- interfacial N dangling bond backed by two Si and one Al, with F added, in Si3N4 on the polar faces of Al0.25Ga0.75N, 1.1 Å into the amorphous Si3N4 from interface 1, the metal face, (0001), of Al0.25Ga0.75N against Si3N4: HSE (remark: one site in one model; the carrier is trapped on other atoms nearby; the site was built around H, so may be tight; a lower structure may be missing; a nearby site is lower; a lower state of another sort isn't counted; not checked against measurements) binding energy of F relative to an interstitial F 4.7 Å into the amorphous Si3N4, E_F at the valence-band maximum of Al0.25Ga0.75N (positive = bound) 0.72 eV
- an N dangling bond (backed by two Si and one Ga) with added F near the interface of Si3N4 on the polar faces of GaN, 1.4 Å into the amorphous Si3N4 from interface 1, the Ga face, (0001), of GaN against Si3N4: HSE (remark: one site in one model; the carrier is trapped on other atoms nearby; the site was built around H, so may be tight; a lower structure may be missing; not checked against measurements) binding energy of F relative to an interstitial F 4.7 Å into the amorphous Si3N4, E_F at the valence-band maximum of GaN (positive = bound) 0.49 eV